Calculated properties

When Mo2W5 (R-3m) is calculated with PET-MAD-S 1.6 (machine-learned potential), the bulk modulus B0 is 228 GPa.